Computed values

Within r²SCAN, orthorhombic BeSiN2 is found to have a G of 188 GPa and an elastic modulus of 446 GPa.
CoAg3 (P4/nmm) was studied in r²SCAN, where its G equals 41 GPa and its elastic modulus equals 109 GPa.
Cs8Zn3BeTi4O16 (P1) was studied in r²SCAN, where its G equals 24 GPa and its elastic modulus equals 63 GPa.
Th4GeSi (I422) was studied in r²SCAN, where its G equals 44 GPa and its elastic modulus equals 111 GPa.
Hf6Te3S (P4mm) was studied in GGA-PBEsol, where its G equals 45 GPa and its elastic modulus equals 110 GPa.
Within r²SCAN+U, brannerite-type CdV2O6 (C2/m) is found to have a G of 46 GPa and an elastic modulus of 116 GPa.
Within r²SCAN, LiTiO2 (I41/amd) is found to have a G of 126 GPa and an elastic modulus of 304 GPa.
Within r²SCAN, Ra3SiO (Pnma) is found to have a G of 19 GPa and an elastic modulus of 49 GPa.